{"formula": "4H-carborundum", "case": "Mg_Si-C_Si complex, 4H polytype, charge +1, spin 3/2, on the hexagonal site of Si and the quasi-cubic site of Si, about Cs symmetry, nucleus: C with 3 C at 1.42 to 1.55 Å, part of the defect, 2.71 Å from the atom with the most spin", "xc": "r2SCAN on HSE06 geometries", "net spin within the atom's Voronoi cell [electrons]": -0.025}
{"formula": "magnesium monoxide (MgO)", "case": "Ti_Mg-Ga_Mg complex, charge -1, spin 1, about C2v symmetry, nucleus: Ti with 6 O at 2.16 to 2.28 Å, part of the defect and with the most spin", "xc": "r2SCAN on HSE06 geometries", "net spin within the atom's Voronoi cell [electrons]": 1.683}
{"formula": "rutile germanium oxide", "sg": "P42/mnm, no. 136", "case": "Fe_Ge, charge -1, spin 5/2, about D2h symmetry, nucleus: Fe with 6 O at 1.96 to 1.99 Å, part of the defect and with the most spin", "xc": "r2SCAN on HSE06 geometries", "net spin within the atom's Voronoi cell [electrons]": 4.199}
{"formula": "zinc-blende InP", "sg": "F-43m", "case": "N on P's site next to a vacancy of In, charge -2, spin 1/2, about Cs symmetry, nucleus: P with 4 In at 2.56 to 2.58 Å, 4.04 Å from the atom with the most spin", "xc": "r2SCAN on HSE06 geometries", "net spin within the atom's Voronoi cell [electrons]": 0.042}
{"formula": "wurtzite GaN", "sg": "P63mc", "case": "Li on Ga's site next to Sc on Ga's site, charge -1, spin 1/2, about C1 symmetry, nucleus: Sc with 4 N at 1.99 to 2.11 Å, part of the defect, 4.65 Å from the atom with the most spin", "xc": "PBEsol on HSE06 geometries", "net spin within the atom's Voronoi cell [electrons]": 0.006}
{"formula": "gallium monoarsenide (GaAs)", "case": "Vac_As-Ga_As complex, charge +2, spin 1/2, about Cs symmetry, nucleus: Ga with 4 As at 2.45 to 2.47 Å, 6.15 Å from the atom with the most spin, mean of 2 alike", "xc": "r2SCAN on HSE06 geometries", "remark": "probably depends on the cell's size", "net spin within the atom's Voronoi cell [electrons]": 0.019}
{"formula": "α-aluminium oxide", "case": "Zr_Al-Ca_Al complex, charge -1, spin 1/2, about C3 symmetry, nucleus: Zr with 6 O at 2.07 to 2.14 Å, part of the defect and with the most spin", "xc": "r2SCAN on HSE06 geometries", "net spin within the atom's Voronoi cell [electrons]": 0.654}
{"formula": "monoclinic gallia", "case": "Li_Ga-Fe_Ga complex, charge -1, spin 2, on the Ga site with 4 O at a mean 1.84 Å and the Ga site with 6 O at a mean 2.00 Å, about C1 symmetry, nucleus: Fe with 6 O at 1.70 to 2.12 Å, part of the defect and with the most spin", "xc": "PBEsol on HSE06 geometries", "net spin within the atom's Voronoi cell [electrons]": 3.117}
{"formula": "elemental silicon (Si)", "case": "Se_Si-Se_Si complex, charge +1, spin 1/2, about D3d symmetry, nucleus: Si with 3 Si at 2.32 to 2.35 Å and 1 Se at 2.40 Å, with the most spin, mean of 6 alike", "xc": "PBEsol on HSE06 geometries", "remark": "probably depends on the cell's size; sensitive to the k-mesh", "net spin within the atom's Voronoi cell [electrons]": 0.046}
{"formula": "hexagonal La2O3", "sg": "P-3m1", "case": "N on O's site next to Si on La's site, charge +3, spin 1/2, on the O site with 4 La at a mean 2.39 Å, about C1 symmetry, nucleus: La with 6 O at 2.30 to 2.71 Å and 1 N at 2.71 Å, 2.71 Å from the atom with the most spin", "xc": "r2SCAN on HSE06 geometries", "net spin within the atom's Voronoi cell [electrons]": 0.001}
{"formula": "baddeleyite (zirconium oxide)", "case": "Vac_O-Ca_Zr complex, charge -1, spin 1/2, on the O site with 3 Zr at a mean 2.09 Å, about C1 symmetry, nucleus: Zr with 6 O at 2.04 to 2.26 Å, with the most spin", "xc": "r2SCAN on HSE06 geometries", "net spin within the atom's Voronoi cell [electrons]": 0.337}
{"formula": "gallium monophosphide (GaP)", "case": "Zn_Ga-Cd_Ga complex, charge -1, spin 1/2, about Cs symmetry, nucleus: P with 3 Ga at 2.33 to 2.35 Å and 1 Cd at 2.51 Å, 4.07 Å from the atom with the most spin", "xc": "PBEsol on HSE06 geometries", "net spin within the atom's Voronoi cell [electrons]": 0.071}